DFT results

- HCOOH* → HCO* + OH* on CO/Ru(10-15) (CO precoverage = 8.9 nm⁻²), surface cell area 1.35 nm²: rev-vdW-DF2 (remark: the barrier may be too high, as the path starts above the reactants' lowest state; the layer rearranges into a higher form than its reference, and a lower one may exist; the search may have missed a lower arrangement of the layer) C-O distance in the transition state (breaking bond) 1.63 Å, magnitude of the transition state's imaginary frequency (rigid slab) 112 cm-1, net Bader charge on the adsorbate in the transition state -0.59 e, zero-point correction to the forward barrier -0.08 eV
- Al3Sc [Pm-3m], randomly placed W atoms on Al sites, 2.9 per 100 lattice sites, or 4% of the Al sites, atoms at rest, averaged over directions: PBEsol + Kubo-Greenwood residual resistivity 63.8 μΩ cm, residual resistivity per defect concentration 22 μΩ cm per % of sites
- amorphous oxide with a metal composition of In:Ga:Zn = 1:1:2, O atom (bonded to 1 In and 2 Zn; 3.04 Å from the defect) at an O vacancy holding two H (charge 0; as two H on metals; the missing O was bonded to 1 In, 1 Ga and 2 Zn; nearest metals In at 2.1 Å, Zn at 2.1 Å, Zn at 2.1 Å, Ga at 2.5 Å and Zn at 3.4 Å): r2SCAN (remark: not checked against measurements; a learned potential made the glass; with the core hole its sign may differ) initial-state O 1s binding-energy shift (relative to its element's mean in the defect-free film) -0.84 eV, initial-state O 1s binding-energy shift (relative to the same atom without the defect) -0.09 eV
- γ-InSe in space group R3m with P on 6.25% of its Se sites, N(P) = 1.1×10²¹ cm⁻³, layered bulk, q = 0 dopants in a periodic supercell, site adjacent to 3 In on the −z side of its layer, cell fixed at the host r2SCAN+rVV10 lattice, dopant site 3m, spin-orbit coupling not included: HSE06 on r2SCAN+rVV10 geometries (remark: not checked against measurements) computed band gap of the undoped host 1.119 eV
- Al(CH3)3(ads) on NiAl(100) with Al termination: optB88-vdW//rev-vdW-DF2 (remark: the same calculation in rev-vdW-DF2 missed its lab check; some starts fell apart, so it may be short-lived) adsorption energy (negative if bound) -1.47 eV, formation energy (against Al(s), CH4(g) and H2(g)) 0.35 eV
- Si(110) with a monolayer of H (one on each outermost Si atom), etch step (*Si)(*SiH)SiCl2 + HCl(g) → (*SiH)SiCl3 + *SiH (HCl breaking the Si-Si back bond; once the site has reacted with 1 HCl), 1.25 nm² surface cell: HSE06-D3(BJ)//r2SCAN+rVV10 (remark: its k-points omit Γ, so the gap may be too wide; the group breaks off before the etchant binds) computed gap of the thin slab with its surface states (at the transition state) 1.17 eV
- AlH2(acac) on RuAl(110) terminated by both Al and Ru, acac: acetylacetonate: r2SCAN+rVV10//rev-vdW-DF2 (remark: the same calculation in rev-vdW-DF2 missed its lab check on binding energies; the slab's lower magnetic state isn't used) harmonic free energy of adsorption at 10 Pa (200 °C) -2.87 eV, harmonic free energy of adsorption at 10 Pa (300 °C) -2.59 eV, harmonic free energy of adsorption at 10 Pa (400 °C) -2.32 eV
- 2H-WSe2 (P63/mmc) with Hf on 4.17% of the W sites (6.7×10²⁰ cm⁻³), bulk layered crystal, periodic array of neutral dopants, at the undoped r2SCAN+rVV10 lattice, no spin-orbit coupling: LAK on r2SCAN+rVV10 geometries (remark: not checked against measurements; one dopant per cell can't show mixed charge states) number of free holes per dopant 2
- interstitial H near the Si2N2O/Si(001) interface, 1.3 Å into the Si from interface 2, bonded to 2 Si at charge +1, bonded to 1 Si at charge -1: r2SCAN (remark: one site in one model; the same calculation in HSE06 missed its lab check) effective correlation energy U (charge 0) -0.30 eV
- rhodium aluminide (RhAl) [Pm-3m], under uniaxial tension along [111], all other stress components relaxed: PBEsol (remark: the same calculation in r2SCAN missed its lab check; in r2SCAN an instability sets in before the peak) ideal tensile strength (first peak of the true stress) 22.4 GPa
- amorphous In-Zn-O with In:Zn = 5:1, O atom (bonded to 3 In; to 4 In without the defect; 3.34 Å from the defect) at interstitial H (charge -1; as a hydroxyl; nearest metals Zn at 2.4 Å, In at 2.6 Å, In at 2.9 Å, In at 3.0 Å and In at 3.0 Å): r2SCAN (remark: such values missed their lab check; a learned potential made the glass; the structure isn't a minimum in HSE06; it may ionize in a larger cell; metals trap two of the electrons, and in HSE06 such forms are almost never as stable as charge +1; includes a lasting rearrangement of the glass) quadrupole coupling C_Q of ¹⁷O 2.61 MHz, field-gradient asymmetry η 0.61
- zircon-type hafnium orthosilicate, P-P pair (P_Si–P_Si), charge -1, spin 1/2, about C1 symmetry, nucleus: O with 1 P at 1.74 Å and 2 Hf at 2.15 to 2.24 Å, 1.74 Å from the atom with the most spin: HSE06 (remark: this charge is never the stable one) isotropic ¹⁷O hyperfine coupling a -76.0 MHz, axial ¹⁷O hyperfine coupling b (A∥ = a + 2b) -10.1 MHz, quadrupole coupling eQVzz/h of ¹⁷O -5.77 MHz, field-gradient asymmetry η 0.48, net spin on the atom (in its Voronoi cell) 0.074 electrons, net s spin on the atom (in its PAW sphere) 0.008 electrons